When Mg4SnZn (space group P4/mmm) is calculated with PBEsol, the ΔEf is -0.1 eV per atom. We ran PBEsol on La3Ni2Au2 (space group C2/m) and found that its ΔEf is -0.6 eV per atom. When NbTa2W2 (space group C2/m) is calculated with r2SCAN+SOC, the ΔEf is 0.0 eV per atom. When Ag8F6S (space group R-3) is calculated with r2SCAN+rVV10, the ΔEf is -1.0 eV per atom. When GeN (space group Pnnm) is calculated with RPA@r2SCAN, the ΔEf is 0.0 eV per atom. When CaInAlCl4F2 (space group C2) is calculated with optPBE-vdW, the ΔEf is -2.4 eV per atom. We ran WC on InNbO3 (space group R3m) and found that its ΔEf is -2.1 eV per atom. When As2CaMgRb2 (space group P-4m2) is calculated with PBEsol, the ΔEf is -0.8 eV per atom. We ran r2SCAN on K3NaW2O8 (space group P-3m1) and found that its ΔEf is -2.4 eV per atom. We ran BEEF-vdW on CdAl4P4S (space group R3m) and found that its ΔEf is -0.7 eV per atom. We ran PBEsol on Ag2Au3In (space group P-6m2) and found that its ΔEf is 0.0 eV per atom. When double perovskite Ba2O6SbY is calculated with TPSS, the ΔEf is -2.8 eV per atom. We ran PBEsol on Nb4AuSiC2 (space group P-6m2) and found that its ΔEf is -0.6 eV per atom. When Ba2Bi2O2S3 (space group C2/m) is calculated with MACE-MPA-0 (machine-learned potential), the ΔEf is -1.6 eV per atom. When AlTe (space group Fmm2) is calculated with optPBE-vdW, the ΔEf is -0.4 eV per atom. When In3NbS4 (space group I-43m) is calculated with PBEsol, the ΔEf is -0.5 eV per atom. We ran RPA@r2SCAN on ordered Ge0.5Si2Sn0.5C2 (space group P3m1) (remark: doubtful: it includes the strain energy of another functional's geometry) and found that its ΔEf is 0.2 eV per atom. When ZnPb2Sn2Te5 (space group Imm2) is calculated with HSE06, the ΔEf is -0.3 eV per atom. We ran HSE06 on ordered Mg0.5Hg0.25Zn0.25S (space group P-4m2) (remark: doubtful: it includes the strain energy of another functional's geometry) and found that its ΔEf is -1.1 eV per atom. We ran MACE-MPA-0 (machine-learned potential) on CaCu4Sn (space group F-43m) and found that its ΔEf is -0.2 eV per atom. When Mg2CoZn2Cu (space group C2/m) is calculated with PET-OMat-S (machine-learned potential), the ΔEf is -0.1 eV per atom. When CoKTe2 (space group R3m) is calculated with PBEsol, the ΔEf is -0.4 eV per atom. We ran LDA on NaSbOCl4 (space group C2/m) and found that its ΔEf is -1.3 eV per atom. We ran LDA on MoTe4Zr (space group Pmmn) (remark: doubtful: it includes the strain energy of another functional's geometry) and found that its ΔEf is -0.5 eV per atom.